Computed values

compound	space group	system	theory	remark	result
amorphous mixed oxide of indium, gallium and zinc in the atomic proportions 5:1:3	-	In atom (bonded to 6 O; 3.18 Å from the defect) at an O vacancy (charge 0; the missing O was bonded to 2 In and 1 Zn; nearest metals In at 1.4 Å, In at 2.1 Å, Zn at 2.2 Å, In at 3.2 Å and Zn at 3.3 Å)	LAK on r2SCAN geometries	such values missed their lab check, which had only other elements; a learned potential made the glass	quadrupole coupling C_Q of ¹¹⁵In -87 MHz
GaAs	F4̄3m	Ga vacancy at the Ga-core 30° Shockley partial, Burgers vector 1/6⟨112⟩, line along ⟨110⟩, glide plane (111), core structure: glide set, with its core atoms paired along the line, one defect per 16.0 Å of line	DFT (r2SCAN)	not checked against measurements; includes the potential of a charged line, which depends on the cell	transition level above the bulk valence band (+1/-1, at the core) 0.40 eV
Se + Ru system (two neutral atoms in free space)	-	lowest electronic state found, relative to the separated-atom limit	scalar-relativistic MP2	not checked against measurements	interaction energy (1 Å apart) 169.6 eV; interaction energy (1.1 Å apart) 104.6 eV; interaction energy (1.2 Å apart) 63.55 eV; interaction energy (1.3 Å apart) 37.65 eV; interaction energy (1.4 Å apart) 21.39 eV; interaction energy (1.8 Å apart) -1.275 eV
Mo(110), with half a layer of O in threefold hollows (2×1)	-	surface Mo atom (bonded to O and 10 Mo, and to Cl of the adsorbate; 1.1 Å below the adsorbate-free surface's top heavy atom; one of 3 alike) beside intact adsorbed TiCl4, coverage 0.89 per nm²	PBEsol ΔSCF on r2SCAN+rVV10 geometries	its lab check passed, but had no case like this; partly dissociated, with a bond stretched by over 18%; at best metastable, as a reacted form is lower	core-level Mo 3d5/2 binding energy (from the Fermi level, calibrated to one measured line) 228.05 eV; core-level Mo 3d5/2 binding-energy shift (relative to the substrate's own line) 0.15 eV
amorphous In-Zn oxide (In:Zn = 5:1)	-	In atom (neighbours O at 2.05, 2.12, 2.22 and 2.34 Å; nearest metal In at 3.24 Å; 3.77 Å from the defect) with the most spin in its sphere at an O vacancy holding one H (charge 0; as H on metal; the missing O was bonded to 3 In and 1 Zn; nearest metals Zn at 2.1 Å, In at 2.1 Å, In at 2.2 Å, In at 2.4 Å and In at 3.4 Å)	DFT (r2SCAN)	not checked against measurements; a learned potential made the glass; it may ionize in a larger cell; this method's Ga and In couplings were 30 to 70% too small in two measured radicals; the isotropic part lacks core polarization; this form is never the stable one in HSE06	isotropic ¹¹⁵In hyperfine coupling 4160 MHz; principal ¹¹⁵In hyperfine value (smallest in size) 4070 MHz; principal ¹¹⁵In hyperfine value (middle in size) 4075 MHz; principal ¹¹⁵In hyperfine value (largest in size) 4335 MHz
unsupported 5-cation-layer (111) slab cleaved from ferroelectric o-HfO₂ (Pca21)	-	polar direction c, strained -3% along both in-plane directions, no surface passivation, sides designated by the polarization of the bulk-truncated slab	r2SCAN+rVV10	not checked against measurements; the film left that phase as it relaxed, and what it became depends on the search	excess energy per surface area (mean of both faces, relative to the equally strained crystal) 1.465 J/m²; energy relative to the bulk monoclinic (P21/c) phase without strain 518.5 meV per cation; vacuum level at the polarization's positive face minus that at its negative face -0.01 eV
amorphous In-Ga-Zn oxide (In:Ga:Zn = 2:2:1)	-	In atom (neighbours O at 2.11, 2.12, 2.17, 2.34 and 2.39 Å; H at 1.89 Å; nearest metal Zn at 2.94 Å; 1.89 Å from the defect) at interstitial H (charge -1; as H on metal; nearest metals In at 1.9 Å, In at 2.0 Å, In at 2.2 Å, Zn at 2.9 Å and Ga at 3.2 Å)	r2SCAN ΔSCF	not checked against measurements; a learned potential made the glass; usually not the lowest form at this charge; without the cell's charged background, about 0.2 eV higher per unit of positive charge	core-level In 3d binding-energy shift (relative to its element's mean in the defect-free film) -0.13 eV
fourth transition state in the aqueous cleavage of the Si-O bond of Si(OH)2F-OSi(OH)3 (a cluster model of SiO2) by acid hydrolysis with H3O⁺	-	3 further explicit waters, etchant at 1 mol/L, associative path; at this point: Si-O breaks	ωB97M-V/SMD//B3LYP-D4	-	Si-O Wiberg bond order (bond to the leaving group) 0.23; intrinsic atomic orbital charge on the central Si 1.96 e; intrinsic atomic orbital charge on the leaving O -0.87 e
the reaction CpH* → (Cp)* + H* on Si-terminated Mo3Si(110)	-	-	RPBE//rev-vdW-DF2	-	activation barrier from the adsorbed reactant 0.67 eV; energy of the transition state relative to the gas-phase reactant 0.59 eV
reaction TiCl4* + SiI3* → TiCl3* + SiClI3* on Si-terminated TiSi(210) (axes b < c < a)	-	-	harmonic transition-state theory on RPBE//rev-vdW-DF2	an adsorbate has partly split; close to its periodic image, so may depend on the cell's size; only an estimate, as no saddle converged	log10 of the forward rate constant in s⁻¹ (200 °C, per site at unit coverages) -4.0; log10 of the forward rate constant in s⁻¹ (300 °C, per site at unit coverages) -1.0; log10 of the forward rate constant in s⁻¹ (400 °C, per site at unit coverages) 1.1; log10 of the backward rate constant in s⁻¹ (300 °C, per site at unit coverages) 0.6
indium zinc oxide (amorphous, 2 In per 1 Zn)	-	In atom (neighbours O at 2.08, 2.15, 2.18, 2.22, 2.29 and 2.34 Å; nearest metal In at 3.23 Å; 3.3 Å from the defect) at an O vacancy (charge +2; the missing O was bonded to 3 In and 1 Zn; nearest metals Zn at 1.9 Å, In at 2.1 Å, In at 2.4 Å, In at 2.9 Å and In at 3.3 Å)	DFT (r2SCAN)	not checked against measurements; a learned potential made the glass; includes a lasting rearrangement of the glass; without the cell's charged background, about 0.2 eV higher per unit of positive charge; with the core hole its sign may differ	initial-state In 1s binding-energy shift (relative to its element's mean in the defect-free film) 0.42 eV; initial-state In 1s binding-energy shift (relative to the same atom without the defect) 0.38 eV
Hf-site Zn near the a-HfO₂/a-InGaZn₄O₇ interface	-	site in the amorphous HfO₂ film, 1.0 Å off interface 1, CN = 5 (O)	hybrid DFT (HSE06)	one site in one model	net spin moment (charge state 0) 0.00 μB; length of the Zn atom's shortest bond, to O (charge state 0) 1.895 Å; intrinsic atomic orbital (IAO) charge of the Zn atom (charge state 0) 1.50 e
Al[N(CH₃)₂]2Cl adsorbate on the Al-terminated RuAl(100) slab	-	-	RPBE//rev-vdW-DF2	the same calculation in rev-vdW-DF2 missed its lab check	adsorption energy (negative if bound) -1.59 eV; formation energy (against Al(s), CH4(g), NH3(g), HCl(g) and H2(g)) 1.60 eV
wurtzite GaN co-doped with Be (12.5% of cation sites) and Ti (12.5% of cation sites)	-	0 GPa, Ga₃₆Be₆Ti₆N₄₈ quasirandom supercell, single configuration, one polar domain	hybrid DFT (HSE06)	the same calculation in r2SCAN+rVV10 missed its lab check	piezoelectric constant d33 4.0 pm/V; piezoelectric constant d31 -1.6 pm/V; piezoelectric constant d15 -1.7 pm/V; piezoelectric constant d33,f of a clamped film (along c) 2.94 pm/V
the gas-phase dissociative electron attachment e⁻ + SO2(OH) → SO2 + OH⁻	-	-	PBE0-D3(BJ)//ωB97X-D3(BJ)	not checked against measurements	thermochemical threshold energy at 0 K -0.22 eV
borosilicate glass with an atomic ratio B:Si = 4:15 (modeled as Si₃₀B₈O₇₂)	-	one H2 molecule, in the ring of 8 Si, 2 B and 10 O forming one cell's limiting constriction, whose centre lies 2.05 Å from the nearest atom of the undistorted network, shortest contact 2.27 Å for H···O	rev-vdW-DF2 on r2SCAN+rVV10 geometries	not checked against measurements; the glass is a bond-switching model	barrier to permeation (highest point of the easiest path through the glass, relative to the free gas) 0.49 eV; barrier to diffusion (highest point of the easiest path through the glass, relative to the lowest site) 0.65 eV
bare CoSi2(111), ending in a Si-Co-Si trilayer	-	surface Si atom (bonded to 4 Co and 2 Si, and to Zr of the adsorbate; 1.5 Å below the adsorbate-free surface's top heavy atom) beside reacted ZrCl4 (split into Cl3Zr (on Co and Si) and Cl (on Co and Si)), coverage 0.91 per nm²	r2SCAN on r2SCAN+rVV10 geometries	other products may be lower	Bader charge of Si (ground state) 0.61 e; Bader charge of Si (with the core hole, counting its charge) -0.45 e
HfZrO4	Pc	vacancy of O, polar orthorhombic phase, Hf and Zr in alternate (001) planes, charge -1, spin 1/2, on the O site with 2 Hf and 2 Zr at a mean 2.19 Å, about C1 symmetry, nucleus: Hf with 6 O at 2.05 to 2.21 Å, 3.26 Å from the atom with the most spin	hybrid DFT (HSE06)	hardly checked against measurements for such a metal; the isotropic part lacks core polarization	isotropic ¹⁷⁷Hf hyperfine coupling a -9.52 MHz; axial ¹⁷⁷Hf hyperfine coupling b (A∥ = a + 2b) 3.73 MHz
HfO₂ in the polar orthorhombic phase (space group Pca2_1, No. 29) with uncompensated V_O on 1.56% of O sites	-	(111) film at 0% biaxial strain, Hf32O63 cell, uniform polarization reversal through the tetragonal structure	DFT-PBEsol	the same calculation in r2SCAN+rVV10 missed its lab check; real films switch at far lower fields	intrinsic coercive field from the path's steepest slope (forward) 18.3 MV/cm; intrinsic coercive field from the path's steepest slope (backward) 20.0 MV/cm
zinc-blende GaSb	-	B(Ga), neutral, defect concentration 1 × 10²⁰ cm⁻³	r2SCAN + T-matrix and Boltzmann transport	this method missed its lab check	mean phonon-defect scattering rate from the mass change alone (0.5 THz) 0.013 ns⁻¹; mean phonon-defect scattering rate from the mass change alone (1 THz) 0.26 ns⁻¹; mean phonon-defect scattering rate from the mass change alone (1.5 THz) 3.0 ns⁻¹; mean phonon-defect scattering rate from the mass change alone (2 THz) 16 ns⁻¹; mean phonon-defect scattering rate from the mass change alone (3 THz) 3.0 ns⁻¹
beta-Si3N4	P63/m	C on N's site, in its lowest form at each charge	hybrid DFT (HSE06)	not checked against measurements	relaxation volume (charge -1, Fermi level at the valence band top) 3.7 Å³; relaxation volume (charge -1, Fermi level at the conduction band bottom) 1.5 Å³; slope of the formation energy with tensile biaxial strain in the (001) plane (charge -1, Fermi level at the valence band top) -60 meV/%; slope of the formation energy with tensile strain under uniaxial stress along [100] (charge -1, Fermi level at the valence band top, minimum over orientations) -48 meV/%; slope of the formation energy with tensile strain under uniaxial stress along [100] (charge -1, Fermi level at the valence band top, maximum over orientations) 40 meV/%
Ru	P63/mmc	I3 (T2) stacking fault on (0001)	DFT (r2SCAN)	rough	expansion normal to the fault 0.08 Å
the gas-phase ion-pair formation e⁻ + Ga(tBu) → Ga⁺ + tBu⁻ + e⁻	-	-	B2GP-PLYP-D3(BJ)//ωB97X-D3(BJ)	not checked against measurements	thermochemical threshold energy at 0 K 8.29 eV
amorphous mixed oxide of indium, gallium and zinc in the atomic proportions 10:1:1	-	O atom (bonded to 3 In and 1 Zn at 1.92 to 2.20 Å), quenched structure 4, no defects	HSE06 on r2SCAN geometries	such values missed their lab check; a learned potential made the glass	quadrupole coupling C_Q of ¹⁷O -2.22 MHz
encounter complex in the gas-phase protolytic reaction of ZnCl₂ with N₂H₄ yielding Zn(NH₂NH)Cl and HCl	-	spin singlet	ωB97M-V//ωB97X-D3(BJ)	not checked against measurements	enthalpy at 298 K relative to the separated reactants -98.1 kJ/mol
ZnO in the NaCl (B1) structure containing 25% strontium on the metal sites	-	cell and ions relaxed to zero stress, single Zn₃₆Sr₁₂O₄₈ SQS cell	DFT (r2SCAN)	the same calculation in HSE06 missed its lab check	computed band gap (counting any defect levels) 2.0 eV
Ir₃LaGe₂	P6/mmm	cell and coordinates from the r²SCAN meta-GGA	r2SCAN + spin-orbit coupling	-	product ρλ of resistivity and mean free path (constant mean free path, along a) 40.3 ×10⁻¹⁶ Ω m²; product ρλ of resistivity and mean free path (constant mean free path, along c) 9.11 ×10⁻¹⁶ Ω m²; product ρλ of resistivity and mean free path (constant mean free path, from the conductivity's mean over directions) 18.8 ×10⁻¹⁶ Ω m²
electron-attachment-induced cleavage of vapor-phase TiHCl into neutral TiCl and the atomic hydrogen anion	-	-	B2GP-PLYP-D3(BJ)//ωB97X-D3(BJ)	not checked against measurements	thermochemical threshold energy at 0 K 2.24 eV
gas-phase dissociative electron attachment e⁻ + Hf(OMe)3 → Hf(OMe)2⁻ + OCH3	-	-	r2SCAN-D4//ωB97X-D3(BJ)	not checked against measurements	thermochemical threshold energy at 0 K 4.69 eV
layer of N adatoms on ScSi(010) with Sc/Si termination (c < a < b setting)	-	in-plane cell area 1.16 nm²	rev-vdW-DF2	lies above a mixture of thinner and denser layers in rev-vdW-DF2	work function (3.4 per nm²) 3.67 eV; mean Bader charge per adsorbate (3.4 per nm²) -1.94 e; work function (5.2 per nm²) 4.19 eV; mean Bader charge per adsorbate (5.2 per nm²) -1.88 e
bare C54-TiSi2(001)	-	Al atom (in AlCl3; bonded to 3 Cl, and to 2 Si and 2 Ti of the surface) of reacted AlCl3 (inserted into a surface bond), coverage 0.64 per nm²	PBEsol ΔSCF on r2SCAN+rVV10 geometries	not checked against measurements; the thin slab distorts; the surface is metastable, as it has a lower form; other products may be lower	core-level Al 2p3/2 binding-energy shift (relative to Al bonded to 3 Cl in gaseous AlCl3, after adding the adsorbate-free surface's work function) -4.26 eV
AlAgLi₂	F4̄3m	-	DFT-PBEsol	not checked against measurements	Fermi surface area summed over both spins 34.8 Å⁻²; mean Fermi velocity 10.5 ×10⁵ m/s; density of states at the Fermi level 0.320 states/(eV atom)